formula & case & method & remark & E$_{ads}$ of the reactant (negative if bound) [eV] & energy of the separated products relative to the separated reactants [eV] & energy of the adsorbed products relative to the separated reactants [eV] & E$_{des}$ of the gaseous product [eV] \\
\hline
α-cristobalite SiO2(101) with 4.9 single silanols per nm² & etch step (*NH)SiF(CH3)2 + H2O(g) → *NH2 + SiF(CH3)2(OH)(g) (H2O breaking the last Si-N back bond), 1.63 nm² cell & rev-vdW-DF2//r²SCAN+rVV10 & not checked against measurements & -0.52 & -0.10 & -0.68 & 0.58 \\